DFT results

At the RPBE level, an isolated Mo atom on Cu(100) precovered with 1/4 monolayer of Cl (remark: the same calculation in r2SCAN+rVV10 missed its lab check on metal adatoms; the added element's arrangement is assumed) shows an energy change on adsorbing an isolated atom on the surface (negative if bound) of -3.846 eV. At the PBEsol level, a single Cu adatom on one layer of pseudomorphic W on Ru(0001) (remark: the same calculation in r2SCAN+rVV10 missed its lab check on metal adatoms; the added element's arrangement is assumed) shows an energy change on adsorbing an isolated atom on the surface (negative if bound) of -4.085 eV.